DFT results

r²SCAN gives MgFe6P4 (space group P-6m2) (remark: doubtful: the average over energy may be far from the value at the Fermi level itself, and can even change the other way) a N(E) within ~0.4 eV of EF of 0.856 states/eV per atom.
MGGAC predicts that the (100) surface of CsNaHgTe2 (space group I-4m2) (4.8 Å film) has a calculated direct gap Eg,dir of 1.907 eV.
r²SCAN+D3(BJ) gives a nanosheet of SnGe5S4Se8 a CBM effective mass of 0.29 m_0.
SevenNet-l3i5 (machine-learned potential) predicts that MgCd2Hf3N6 (space group P31m) has an incompressibility of 167 GPa.
HSE predicts that the (110) surface of CrCuAl (space group P4/nmm) (8.3 Å film) has a N(E) within ~0.2 eV of EF of 0.351 states/eV per atom.
GGA-PBEsol predicts that Ba(i)[0] in Na16Ba6N (space group Im-3m) (46-atom cell, μi = μi(pure element)) (remark: doubtful: a label or description may not fit the structure that was computed) has a defect formation energy of 0.9 eV.
r²SCAN gives Zr3RuRh2 (space group P-3m1) a volume per atom of 18 Å^3/atom.
r²SCAN gives the (001) surface of Ir2Rh (space group I41/amd) (5.7 Å film) a work function φ of 5.2 eV.
r²SCAN predicts that P(Se) in CdInAlSe4 (space group I-4) (sublattice concentration 1/20) has a substitutional energy of 2.0 eV.
r²SCAN predicts that Au(Al) in cubic double perovskite Sr2AlNbO6 (sublattice concentration 1/4) has a calculated maximum gap around the Fermi energy of 1.151 eV and a calculated energy separation between the highest filled and lowest empty states of 0.000 eV.
AM05 predicts that the CsRbTe3(110) surface (space group Cmc21) (film 6.8 angstroms in thickness) has an EA of 2.4 eV.
HISS gives the Mn3B2(101) surface (space group P4/mbm) (film 6.4 angstroms in thickness) a calculated band gap of 0.0 eV.
GGA-PBEsol gives a film, in (101) orientation, of Zr6C2N (approximately 10 Å in thickness, {301}-oriented in the parent tetragonal frame, boron in place of the outermost carbon) a mean NN distance of 2.250 Å, a height difference Δz between the highest and lowest atoms of 8.022 Å and a separation between a replacement atom and the closest atom in the rest of the thin film of 2.305 Å.
HSE gives the (001) surface of Ca2BN2Cl (space group Pnma) (9.0 Å film) an EA of 2.7 eV.
HSE predicts that the Ga2BAs2Sb(100) surface (space group Imm2) (film 9.7 angstroms in thickness) has an EA of 4.1 eV.
GGA-PBEsol gives the Zr5Ag(101) surface (space group P4/mmm) (film 9.2 angstroms in thickness) a N(E) within ~0.2 eV of EF of 1.161 states/eV per atom.
GGA-PBEsol predicts that Ag2Al2S3Te (space group C2) has an incompressibility of 65 GPa.
PBEsol+DMFT predicts that the AgMnSe2(11-20) surface (space group P-3m1) (film 5.6 angstroms in thickness) has a largest long-lived d-shell local moment in the paramagnetic state of 4.120 μB and a max. instantaneous d moment of 4.211 μB.
vdW-DF3-opt1 gives the TaW2Mo(010) surface (space group Imm2) (film 9.0 angstroms in thickness) a calculated band gap of 0.0 eV.
HSE predicts that Cs2KCrBr6 (space group Fm-3m) has a formation energy per atom of -1.7 eV/atom.
DFT-LDA gives the SrHfPt(100) surface (space group P4/nmm) (film 4.7 angstroms in thickness) (remark: doubtful) a work function φ of 1.6 eV.
GGA-PBEsol gives Au(Fe) in thiospinel Lu2FeS4 (sublattice concentration 1/4) a cell parameter a of 10.68 Å, a ⟨d⟩ from the doped site to its 4 NNs of 2.448 Å and a volume change per atom of 1.459 %.
GGA-PBEsol predicts that Fe4Pt5Pd (space group P4/mmm) has a formation energy per atom of -0.2 eV/atom.
PBEsol+DMFT predicts that the (11-20) surface of Cr2InCl6 (space group P-31m) (12.4 Å film) has a largest long-lived d-shell local moment in the paramagnetic state of 3.982 μB and a max. instantaneous d moment of 4.045 μB.
SevenNet-0 (machine-learned potential) gives the Fe3Si(0001) surface (space group P63/mmc) (film 8.1 angstroms in thickness) a γ_surf of 1.4 J/m^2.
PET-MAD-S 1.6 (machine-learned potential) predicts that Vac(N)[0] (site 3 of 4) in Zr8CN7 (space group P4/mmm) (32-atom cell, μi = μi(pure element)) has a defect formation energy of 3.3 eV.
HSE predicts that the Sc3Mn2PdGe3(010) surface (space group Amm2) (film 5.6 angstroms in thickness) (remark: not the ground state) has a N(E) within ~0.2 eV of EF of 0.434 states/eV per atom, a spin polarisation near the Fermi level of 49.74 % and a maximum local spin moment of 4.157 μB.
r²SCAN gives Na(Zn) in kesterite-type Cu2ZnGeTe4 (sublattice concentration 1/4) a calculated energy separation between the highest filled and lowest empty states of 0.000 eV.
HSE predicts that Ca2Pt4NiGe3 (space group P-4m2) has a N(E) within ~0.4 eV of EF of 0.446 states/eV per atom.
rSCAN gives K2HfH4F2 (space group Amm2) (remark: doubtful: it includes the strain energy of another functional's geometry) a ΔH_mix relative to K2HfH6 (P-62m) and K2HfF6 (P-62m) of -5.383 meV atom⁻¹.
optPBE-vdW gives Ga(Zn) in BaLaAu2Zn2 (space group P-3m1) (sublattice concentration 1/8) (remark: doubtful: it includes the strain energy of another functional's geometry) a substitutional energy of -0.2 eV.
GGA-PBEsol gives La(V) in paramontroseite VO2 (space group Pnma) (sublattice concentration 1/8) a N(E) within ~0.4 eV of EF of 0.347 states/eV per atom, a spin polarisation near the Fermi level of 67.84 %, a net μ_spin per cell of 6 μB and a maximum local spin moment of 1.317 μB.